| Crystal | Case | Method | Remark | Result |
|---|---|---|---|---|
| amorphous HfO2 with 6.7 OH per nm² | reaction O-H* + Hf(OtBu)4 → O-Hf(OtBu)3* + tBuOH (Hf(OtBu)4 = tetrakis(tert-butoxo)hafnium) at a full inhibitor layer of acetic acid (bound by AcOH + OH* → C2H3O2* + H2O; 6.7 per nm²), less one molecule per cell,, 1.19 nm² cell, gas at 10 Pa | transition-state theory on rev-vdW-DF2//r²SCAN+rVV10 | not checked against measurements; a higher saddle may lie on the way; a surface atom is drawn up, over an unknown barrier; an unconfirmed saddle; one patch of a glass that a learned potential made; with estimated vibrations | log10 of the reverse rate constant in s⁻¹ (250 °C) 10.2; log10 of the reaction probability per collision (250 °C) -14.4 |
| bare C54-TiSi2(001) | reaction HfCp2Cl2 → Hf(C5H5)Cl2* + C5H5* (with further changes of bonds; HfCp2Cl2 = dichlorobis(cyclopentadienyl)hafnium), 1.57 nm² cell, gas at 10 Pa | transition-state theory on r²SCAN+rVV10 | this method missed its lab check on sticking probabilities; a higher saddle may lie on the way; other bonds change too; the saddle may be that of another motion; the slab has a lower form | log10 of the reverse rate constant in s⁻¹ (250 °C) 6.9; log10 of the reaction probability per collision (250 °C) 0.0 |
| bare Ru(0001) surface | reaction MoO2Cl2 → MoO2Cl2* (between the inhibitors) at a full inhibitor layer of bis(dimethylamino)dimethylsilane (bound by SiMe2(NMe2)2 → SiC6H17N2* + ½ H2; 1.9 per nm²), 1.57 nm² cell, gas at 10 Pa | transition-state theory on rev-vdW-DF2//r²SCAN+rVV10 | not checked against measurements; from a constrained structure, not a true saddle; the inhibitors move aside, over an unknown barrier; the top may be a constrained point on the way into the layer; with estimated vibrations | log10 of the reverse rate constant in s⁻¹ (400 °C) 0.2; log10 of the reaction probability per collision (400 °C) -1.3 |
| Cu₂O(100) with 5.6 bridging OH/nm² (model of native copper oxide) | reaction C4H9S* + H2 → BuSH + H* at a full inhibitor layer of butanethiol (bound by BuSH + OH* → C4H9S* + H2O; 5.6 per nm²), 1.43 nm² cell, gas at 10 Pa | transition-state theory on HSE06-D3(BJ)//r²SCAN+rVV10 | r2SCAN+rVV10 missed its lab check on layers' densities and losses; a higher saddle may lie on the way | log10 of the reverse rate constant in s⁻¹ (250 °C) 7.5; log10 of the reaction probability per collision (250 °C) -19.6 |
| bare Cu(111) surface | reaction Cu(hfac)2 → Cu(hfac)* + hfac* (Cu(hfac)2 = bis(hexafluoroacetylacetonato)copper), 1.48 nm² cell, gas at 10 Pa | transition-state theory on r²SCAN+rVV10 | this method missed its lab check on sticking probabilities; a lower, reacted state exists | log10 of the reverse rate constant in s⁻¹ (250 °C) 9.8 |
| amorphous Si₃N₄ with 4.3×10¹⁴ cm⁻² NH₂ and 4.3×10¹⁴ cm⁻² NH | reaction N-H* + Mo(NtBu)2(NMe2)2 → N-Mo(NtBu)2(NMe2)* + HNMe2 (Mo(NtBu)2(NMe2)2 = bis(tert-butylimido)bis(dimethylamido)molybdenum) at a full inhibitor layer of butanal (bound by butanal → C4H8O*; 0.9 per nm²), 1.16 nm² cell, gas at 10 Pa | transition-state theory on ωB97M-V//r²SCAN+rVV10 | not checked against measurements; its edge-sharing tetrahedra may be unusually reactive; one patch of a glass that a learned potential made; the slab has a lower form; with estimated vibrations | log10 of the reverse rate constant in s⁻¹ (250 °C) 6.3; log10 of the reaction probability per collision (250 °C) -4.8 |
| wurtzite-phase ZnO(0001) hydroxylated to a coverage of 5.6 bridge-bonded OH per nm² | reaction O-H* + RuO4 → O-RuO3(OH)*, 1.08 nm² cell, gas at 10 Pa | transition-state theory on rev-vdW-DF2//r²SCAN+rVV10 | this method missed its lab check on sticking probabilities; a higher saddle may lie on the way; other bonds change too; the path was followed in a higher electronic state; the polar slab has an unscreened field | log10 of the reverse rate constant in s⁻¹ (250 °C) 10.5 |
| amorphous Al2O3 with 7.2 OH per nm² | reaction O-H* + Si3H8 → O-SiH(SiH3)2* + H2, 1.11 nm² cell, gas at 10 Pa | transition-state theory on rev-vdW-DF2//r²SCAN+rVV10 | this method missed its lab check on sticking probabilities; a higher saddle may lie on the way; one patch of a glass that a learned potential made; other bonds change too; the slab has a lower form | log10 of the reverse rate constant in s⁻¹ (250 °C) 1.3; log10 of the reaction probability per collision (250 °C) -8.1 |
| methylated amorphous SiO2 (a model of SiOCH), with 2.8 Si-CH3 and 1.4 OH per nm² | reaction O-H* + Ru(PhEt)(Et-chd) → O-Ru(PhEt)(Et-chd·H)* (Ru(PhEt)(Et-chd) = (1-ethyl-1,4-cyclohexadiene)(ethylbenzene)ruthenium) at a full inhibitor layer of (dimethylamino)trimethylsilane (bound by SiMe3(NMe2) + H* → SiC3H9* + C2H7N; 0.7 per nm²), 1.45 nm² cell, gas at 10 Pa | transition-state theory on optB88-vdW//r²SCAN+rVV10 | not checked against measurements; a spectator ligand has slipped on or left its metal; one patch of a glass that a learned potential made; the slab may have a lower form; with estimated vibrations | log10 of the reverse rate constant in s⁻¹ (250 °C) 0.9 |
| bare W(110) surface | reaction HfCp(NMe2)3 → C11H22HfN3* + H* (by C-H scission; HfCp(NMe2)3 = (cyclopentadienyl)tris(dimethylamido)hafnium) at a full inhibitor layer of pyridine (bound by pyridine → C5H4N* + ½ H2; 4.7 per nm²), less one molecule per cell,, 1.48 nm² cell, gas at 10 Pa | transition-state theory on optB88-vdW//r²SCAN+rVV10 | not checked against measurements; a product has no bond to the surface, and might desorb; the inhibitors move aside, over an unknown barrier; with estimated vibrations | log10 of the reverse rate constant in s⁻¹ (250 °C) 6.0 |
| bare TiN(100) slab | reaction Ru(PhEt)(Et-chd) → Ru(PhEt)* + Et-chd* (Ru(PhEt)(Et-chd) = (1-ethyl-1,4-cyclohexadiene)(ethylbenzene)ruthenium) at a full inhibitor layer of bis(dimethylamino)dimethylsilane (bound by SiMe2(NMe2)2 → SiC4H12N* + C2H6N*; 1.1 per nm²), 1.78 nm² cell, gas at 10 Pa | transition-state theory on rev-vdW-DF2//r²SCAN+rVV10 | not checked against measurements; a spectator ligand has slipped on or left its metal; a structure isn't fully relaxed; from a constrained structure, not a true saddle; with estimated vibrations | log10 of the reverse rate constant in s⁻¹ (250 °C) -12.5; log10 of the reaction probability per collision (250 °C) -27.5 |
| amorphous WO3 with 4.1 OH per nm² (a model of tungsten's native oxide) | reaction RuO4 → RuO4 (which only trades O with the surface, and is left with no bond to it), 1.46 nm² cell, gas at 10 Pa | transition-state theory on ωB97M-V//r²SCAN+rVV10 | r2SCAN+rVV10 missed its lab check on sticking probabilities; a product has no bond to the surface, and might desorb; its electronic state is in doubt; one patch of a glass that a learned potential made; the saddle covers only part of the step; the saddle may be that of another motion | log10 of the reverse rate constant in s⁻¹ (250 °C) -1.6 |
| a-Si₂N₂O with NH₂, OH and NH surface densities of 1.7, 3.4 and 3.4 nm⁻² | reaction N-H* + GeCl4 → N-GeCl3* + HCl, 1.18 nm² cell, gas at 10 Pa | transition-state theory on r²SCAN+rVV10 | this method missed its lab check on sticking probabilities; its edge-sharing tetrahedra may be unusually reactive; one patch of a glass that a learned potential made; the slab has a lower form | log10 of the reverse rate constant in s⁻¹ (250 °C) 7.3; log10 of the reaction probability per collision (250 °C) -5.4 |
| monoclinic ZrO₂(-111), hydroxylated (4.5 bridging OH per nm²) | reaction O-H* + SiMe2(NMe2)2 → O-SiMe2(NMe2)* + HNMe2 (SiMe2(NMe2)2 = bis(dimethylamino)dimethylsilane), 1.33 nm² cell, gas at 10 Pa | transition-state theory on r²SCAN+rVV10 | this method missed its lab check on sticking probabilities | log10 of the reverse rate constant in s⁻¹ (250 °C) -2.9; log10 of the reaction probability per collision (250 °C) -3.6 |
| bare Mo(110) | reaction Mo(NMe2)4 → C8H23MoN4* + H* (by C-H scission; Mo(NMe2)4 = tetrakis(dimethylamido)molybdenum) at a full inhibitor layer of acetic acid (bound by AcOH → C2H3O* + O* + ½ H2; 3.9 per nm²), 1.54 nm² cell, gas at 10 Pa | transition-state theory on rev-vdW-DF2//r²SCAN+rVV10 | not checked against measurements; a product has no bond to the surface, and might desorb; an unconfirmed saddle; with estimated vibrations | log10 of the reverse rate constant in s⁻¹ (250 °C) 5.9 |
| a-Ta₂O₅ slab with 4.7 surface OH per nm² | reaction [C4H9S]* + MoCl5 → Cl* + [C4H9S]MoCl4 at a full inhibitor layer of butanethiol (bound by BuSH + OH* → C4H9S* + H2O; 3.1 per nm²), 1.27 nm² cell, gas at 10 Pa | transition-state theory on rev-vdW-DF2//r²SCAN+rVV10 | not checked against measurements; a higher saddle may lie on the way; from a constrained structure, not a true saddle; in the adsorbed product the ligand only bridges to the surface; one patch of a glass that a learned potential made; the products lie above the transition state; the slab has a lower form; with estimated vibrations | log10 of the reverse rate constant in s⁻¹ (400 °C) 12.5 |
| Si(100)-(2×1), with one H on each dimer atom, carrying the product of Si-H* + RuCpEt(CO)2 → Si-RuEt(CO)2* + CpH | reaction RuEt(CO)2* + H2 → RuH(CO)2* + C2H6 (with further changes of bonds), 1.18 nm² cell, gas at 10 Pa | transition-state theory on optB88-vdW//r²SCAN+rVV10 | not checked against measurements; a lower path may exist; other bonds change too | log10 of the reverse rate constant in s⁻¹ (250 °C) 3.7 |
| bare tetragonal W2N(001), of the β-Mo2N type | reaction H2 → H* + H* (on the surface's metal atoms), 1.46 nm² cell, gas at 10 Pa | transition-state theory on r²SCAN+rVV10 | this method missed its lab check on barriers; the slab has a lower form | log10 of the reverse rate constant in s⁻¹ (250 °C) 7.7; log10 of the reaction probability per collision (250 °C) 0.0 |
| bare Pt(111) | reaction HfCl4 → HfCl3* + Cl* at a full inhibitor layer of butanethiol (bound by BuSH → C4H9S* + ½ H2; 5.4 per nm²), less one molecule per cell,, 1.67 nm² cell, gas at 10 Pa | transition-state theory on optB88-vdW//r²SCAN+rVV10 | not checked against measurements; from a constrained structure, not a true saddle; the inhibitors move aside, over an unknown barrier; the top may be a constrained point on the way into the layer; with estimated vibrations | log10 of the reverse rate constant in s⁻¹ (250 °C) 12.9; log10 of the forward rate per site in s⁻¹, ignoring the reverse reaction (250 °C) 4.1 |
| hydrogen-terminated 4H-SiC(0001) surface with one H bonded to each topmost Si | reaction Si-H* + HfCl4 → Si-Cl* + HfHCl3, 0.98 nm² cell, gas at 10 Pa | transition-state theory on optB88-vdW//r²SCAN+rVV10 | r2SCAN+rVV10 missed its lab check on sticking probabilities; on the hexagonally stacked one of this polytype's two terraces; other bonds change too | log10 of the reverse rate constant in s⁻¹ (250 °C) 9.1 |